DFT results

We ran DFT-PBE on B6Nb2U in #191 and found that its ρ is 9.13 g/cm³, its ΔE vs. competing phases is -68 meV atom⁻¹, its E_coh per atom is 7.17 eV/atom and its N(EF) is 0.52 per eV per atom. When PtS2Ta in #194 is calculated with DFT-r2SCAN, the magnetic moment is 0.00 μB per atom.